| Formula | Space group | Theory | Result |
|---|---|---|---|
| Ca2 N2 Ni1 Rh1 | #47 | r2SCAN meta-GGA | r2SCAN resistivity of a square wire of width 8 nm at room temperature 6.4 μΩ cm |
| Ba1 La2 O10 Ti3 | #63 | r2SCAN meta-GGA | magnetization M 0.0 μ_B/atom |
| Cl1 F2 Ge1 Na1 | #11 | HSE06 hybrid DFT | calculated smallest direct gap 4.28 eV |
| Al2 B2 Ru3 | #65 | r2SCAN meta-GGA | formation enthalpy -0.5 eV atom⁻¹ |